Simulation summary

At the HSE06 hybrid DFT level, the (210) surface of Ba2ZrTiO6 (Fm-3m) (ending in half a plane of Ba2O2 over ZrTiO4, from the bulk band edges) shows an ionization energy of 6.6 eV.

According to HSE06 hybrid DFT, the (0 0 1) surface of fenaksite (KNaFeSi₄O₁₀) (terminated by O over O and NaFe, from the bulk band edges) has an ionization energy of 5.4 eV.

At the r2SCAN meta-GGA level, the (01-1) surface of Y4Hf3O12 (P-1) (ending in O over O, O, O and O, from the bulk band edges) shows an ionization energy of 6.5 eV.

According to HSE06 hybrid DFT, an orthorhombic MgSnN₂(1 0 0) slab (terminated by MgSnN₂ over MgSnN₂, from the bulk band edges) has an ionization energy of 5.9 eV.

At the r2SCAN meta-GGA level, the (01-11) surface of La6Ti3S14 (P3) (ending in LaS over LaS and S, from the bulk band edges) shows an ionization energy of 2.9 eV.

According to HSE06 hybrid DFT, a Cd₄OS₃(1 0 0) slab (Pmn2₁) (terminated by Cd over 2 S, from the bulk band edges) has an ionization energy of 6.9 eV.

At the r2SCAN meta-GGA level, a CaWO₄(1 0 1) slab (I4₁/amd) (terminated by Ca over 2 O, from the bulk band edges) shows an ionization energy of 6.7 eV.

According to HSE06 hybrid DFT, a Gd₄Al₄O₁₁(1 0 0) slab (Pm) (terminated by 2 O over Gd₂Al₂, from the bulk band edges) has an ionization energy of 3.8 eV.

According to HSE06 hybrid DFT, the (100) surface of Ba4Hf3TiO12 (Amm2) (ending in BaO over TiO2, from the bulk band edges) has an ionization energy of 4.1 eV.

At the HSE06 hybrid DFT level, a calcite-type ZnCO₃(01-18) slab (terminated by O over ZnCO, from the bulk band edges) shows an ionization energy of 8.2 eV.

At the r2SCAN meta-GGA level, the (11-20) surface of CuSiAsS (R3m) (ending in CuSiAsS over CuSiAsS, from the bulk band edges) shows an ionization energy of 4.7 eV.

According to r2SCAN+rVV10, the (011) surface of Rb2AgNbS4 (Fddd) (ending in Rb over S, from the bulk band edges) has an ionization energy of 4.4 eV.

At the r2SCAN+rVV10 level, a C₁₂H₁₄N₂NiO₄(1 0 -1) slab (C2/c) (terminated by half a plane of H over 0.5 H (out of C₂H), half a plane of H, half a plane of N, half a plane of C, half a plane of CH, half a plane of H, half a plane of H, H, H, half a plane of CH, half a plane of C, half a plane of N, half a plane of H, C₂H₀.₅ (out of C₂H), O, half a plane of H and O, from the bulk band edges) shows an ionization energy of 5.5 eV.

According to HSE06 hybrid DFT, a Pb₂ZrTiO₆(1 1 0) slab (P4mm) (terminated by ZrTiO₄ over Pb₂O₂, from the bulk band edges) has an ionization energy of 5.7 eV.

According to HSE06 hybrid DFT, a Cu₃VTe₃Se(0001) slab (R3m) (terminated by V over 3 Te, from the bulk band edges) has an ionization energy of 4.1 eV.

At the r2SCAN meta-GGA level, a SrHfO₃(0 0 1) slab (Pnma) (terminated by 2 O over O, from the bulk band edges) shows an ionization energy of 6.4 eV.

At the HSE06 hybrid DFT level, a rhombohedral B₄C(0001) slab (R-3m) (terminated by 3 B over C, from the bulk band edges) shows an ionization energy of 5.9 eV.

According to HSE06 hybrid DFT, a Ca₂P₂S₆(0 1 0) slab (P2₁/c) (terminated by half a plane of S over half a plane of S and CaP, from the bulk band edges) has an ionization energy of 7.0 eV.

At the r2SCAN+rVV10 level, a Ba₂P₇Br(0 0 1) slab (P2₁/m) (terminated by P over P and Ba, from the bulk band edges) shows an ionization energy of 4.6 eV.

At the r2SCAN meta-GGA level, a Ba₃Al₁₀GeO₂₀(1 0 0) slab (C2/m) (terminated by 2 O over Ba, from the bulk band edges) shows an ionization energy of 5.8 eV.

According to HSE06 hybrid DFT, the (0001) surface of molysite (FeCl3) (R-3) (ending in 3 Cl over 2 Fe, from the bulk band edges) has an ionization energy of 8.6 eV.

According to r2SCAN meta-GGA, a Cu₂WO₅(1 0 -1) slab (C2/m) (terminated by O over O, from the bulk band edges) has an ionization energy of 6.9 eV.

According to HSE06 hybrid DFT, a Ca₄MgSe₅(10-110) slab (R-3m) (terminated by Ca₄MgSe₅ over Ca₄MgSe₅, from the bulk band edges) has an ionization energy of 5.2 eV.

According to HSE06 hybrid DFT, an AgVTeO₅(0 0 1) slab (P2₁/c) (terminated by half a plane of O over Te, Ag, O, O, O, V, half a plane of O and 2 O, from the bulk band edges) has an ionization energy of 6.6 eV.

At the HSE06 hybrid DFT level, a FeAl₃(1 1 1) slab (P4₂/mnm) (terminated by half a plane of Al over Al, from the bulk band edges) shows an ionization energy of 4.6 eV.

According to r2SCAN meta-GGA, a MnSiN₂(0 1 0) slab (Pna2₁) (terminated by N over MnSi, from the bulk band edges) has an ionization energy of 4.8 eV.

At the HSE06 hybrid DFT level, a Mg₂SnSiP₄(1 0 1) slab (I-4) (terminated by half a plane of P over Mg, P and Sn, from the bulk band edges) shows an ionization energy of 5.3 eV.

At the HSE06 hybrid DFT level, a Ba₂ErCl₇(0 0 1) slab (P2₁/c) (terminated by Cl over Ba, Cl and Cl, from the bulk band edges) (remark: 4f levels left out) shows an ionization energy of 7.5 eV.

According to HSE06 hybrid DFT, a RbNiCl₃(11-20) slab (P6₃/mmc) (terminated by Cl over RbNiCl, from the bulk band edges) has an ionization energy of 7.8 eV.

According to r2SCAN+U, a Sc₇V₉O₂₄(0 1 0) slab (P1) (terminated by Sc over V₂O₅, from the bulk band edges) has an ionization energy of 3.7 eV.

At the HSE06 hybrid DFT level, a monoclinic ZnSiO₃ pyroxene(1 1 0) slab (terminated by O over Zn, from the bulk band edges) shows an ionization energy of 9.2 eV.

At the r2SCAN meta-GGA level, a La₂AgP₂O(0 1 0) slab (C2/m) (terminated by La₂AgP₂O over La₂AgP₂O, from the bulk band edges) shows an ionization energy of 3.4 eV.